Calculated properties

Task: estimate the DFT (PBEsol) result for a Ta-on-In substitution (Ta_In) in CuInTe2 [I-42d, No. 122] (1 in 8).
Answer: substitution energy 2.3 eV